First-principles data

[Ce(NH2O)(H2O)6]²⁺ complex in water, distorted dodecahedral, doublet, ligand bound by 1 O on N and 1 amine N; ligand, in any protonation state: hydroxylamine
functional: B3LYP-D4/C-PCM with no outer waters
bond length from Ce to the ligand's O on N: 2.271 Å
Ce–N(amine) distance: 2.515 angstrom
shortest Ce–OH2 bond length: 2.588 angstrom
max. cerium–water bond length r(Ce–O_w): 2.630 angstrom